When BaY2S3 in P-3m1 is calculated with MACE-MPA-0 (machine-learned potential), the elastic constant C44 is 54.80 GPa, the Poisson's ratio (Hill average) is 0.266, the longitudinal speed of sound in a polycrystal is 5.071 km/s, the transverse speed of sound in a polycrystal is 2.862 km/s and the elastic Debye temperature is 325.4 K.
We ran EAM (force field) on rhombohedral intermetallic Ta2W5 in R-3m and found that its elastic constant C44 is 120.4 GPa, its Poisson's ratio (Hill average) is 0.297, its longitudinal speed of sound in a polycrystal is 4.858 km/s, its transverse speed of sound in a polycrystal is 2.610 km/s and its elastic Debye temperature is 341.7 K.
When tetragonal intermetallic MgLa6Sn in P4/mmm is calculated with PET-OMat-S (machine-learned potential), the elastic constant C44 is 21.23 GPa, the Poisson's ratio (Hill average) is 0.295, the longitudinal speed of sound in a polycrystal is 2.926 km/s, the transverse speed of sound in a polycrystal is 1.576 km/s and the elastic Debye temperature is 163.4 K.
When Y4BiTe3 in I4/mmm is calculated with MACE-MPA-0 (machine-learned potential), the elastic constant C44 is 11.04 GPa, the Poisson's ratio (Hill average) is 0.314, the longitudinal speed of sound in a polycrystal is 3.661 km/s, the transverse speed of sound in a polycrystal is 1.906 km/s and the elastic Debye temperature is 204.2 K.
We ran PET-OMat-S (machine-learned potential) on CsTlCl2 in R3m and found that its elastic constant C44 is 7.45 GPa and its Poisson's ratio (Hill average) is 0.325.
We ran MACE-MPA-0 (machine-learned potential) on tetragonal La2Pd2Ge (lanthanum palladium germanide) in P4/mbm and found that its elastic constant C44 is 31.76 GPa, its Poisson's ratio (Hill average) is 0.339, its longitudinal speed of sound in a polycrystal is 3.647 km/s, its transverse speed of sound in a polycrystal is 1.799 km/s and its elastic Debye temperature is 208.1 K.
We ran MACE-MPA-0 (machine-learned potential) on tetragonal intermetallic RhPt2CuNi4 in I4/mmm and found that its elastic constant C44 is 126.2 GPa, its highest zone-centre vibration of the computed cell is 253.9 cm⁻¹, its energy of mixing from RhPt2Cu5 and RhPt2Ni5 in the I4/mmm structure is -4.586 meV/atom, its Poisson's ratio (Hill average) is 0.313, its longitudinal speed of sound in a polycrystal is 5.117 km/s and its transverse speed of sound in a polycrystal is 2.671 km/s.
When tetragonal intermetallic AgIn4 in I4/mmm is calculated with PBEsol, the elastic constant C44 is 3.80 GPa, the Poisson's ratio (Hill average) is 0.439, the longitudinal speed of sound in a polycrystal is 2.728 km/s, the transverse speed of sound in a polycrystal is 0.898 km/s and the elastic Debye temperature is 106.7 K.
When La2GaAl2Ge in P-6m2 is calculated with PET-OMAD-S (machine-learned potential), the elastic constant C44 is 48.68 GPa, the Poisson's ratio (Hill average) is 0.230, the longitudinal speed of sound in a polycrystal is 4.677 km/s, the transverse speed of sound in a polycrystal is 2.770 km/s and the elastic Debye temperature is 320.2 K.
We ran SevenNet-l3i5 (machine-learned potential) on hexagonal ZrTaAlC (zirconium tantalum aluminum carbide) in P63mc and found that its elastic constant C44 is 76.97 GPa and its Poisson's ratio (Hill average) is 0.291.
We ran SevenNet-0 (machine-learned potential) on tetragonal intermetallic V3Mn2Co in P4/mmm and found that its elastic constant C44 is 29.89 GPa, its Poisson's ratio (Hill average) is 0.421, its longitudinal speed of sound in a polycrystal is 5.826 km/s, its transverse speed of sound in a polycrystal is 2.147 km/s and its elastic Debye temperature is 317.0 K.
When rhombohedral CsHSe in R3m is calculated with PET-OMat-S (machine-learned potential), the elastic constant C44 is 5.25 GPa, the Poisson's ratio (Hill average) is 0.344, the longitudinal speed of sound in a polycrystal is 1.921 km/s, the transverse speed of sound in a polycrystal is 0.937 km/s and the elastic Debye temperature is 95.03 K.